Simulation summary

| Compound | Space group | System | Functional | Result |
|---|---|---|---|---|
| Ga3InAs3Sb | Cm | - | PET-OMat-S+D3(BJ) (machine-learned potential) | lowest optical phonon frequency at Γ (imaginary shown as negative) 40.42 cm^-1 |
| La3RuAl2O9 | Cmmm | - | MACE-MPA-0 (machine-learned potential) | lowest optical phonon frequency at Γ (imaginary shown as negative) -83.11 cm^-1 |
| HfZrSi2O8 | C222 | +0.5% uniaxial strain along [100] | PBE | lowest optical phonon frequency at Γ (imaginary shown as negative) 76.74 cm^-1 |
| InGa2SbAs2 | P3m1 | - | PBE | lowest optical phonon frequency at Γ (imaginary shown as negative) 39.27 cm^-1 |
| chalcopyrite ZnSnAs2 | I-42d | at 6 GPa | r2SCAN | lowest optical phonon frequency at Γ (imaginary shown as negative) 56.69 cm^-1 |
| L21 LuCu2In | - | at 15 GPa | PBE | lowest optical phonon frequency at Γ (imaginary shown as negative) 149.7 cm^-1 |
| WMoS2Te2 | P-6m2 | +1.6% biaxial strain in the (0001) plane | LDA | lowest optical phonon frequency at Γ (imaginary shown as negative) 32.79 cm^-1 |
| ZnSnO3 | R32 | at 7.5 GPa | PBEsol | lowest optical phonon frequency at Γ (imaginary shown as negative) 112.8 cm^-1; ⟨ε_∞⟩ 4.707; n_∞ (orientational average) 2.170 |
| MgHgZn2Te4 | P-4m2 | - | PET-OMat-S (machine-learned potential) | lowest optical phonon frequency at Γ (imaginary shown as negative) 29.12 cm^-1 |
| TlPbI3 | Pm-3m | at 4 GPa | PET-MAD-S 1.6 (machine-learned potential) | lowest optical phonon frequency at Γ (imaginary shown as negative) -42.43 cm^-1 |
| Cd2SSe | P-6m2 | +2.4% biaxial strain in the (0001) plane | r2SCAN | lowest optical phonon frequency at Γ (imaginary shown as negative) 47.99 cm^-1 |
| CuZnO2 | P-6m2 | - | MACE-MPA-0 (machine-learned potential) | lowest optical phonon frequency at Γ (imaginary shown as negative) 124.9 cm^-1 |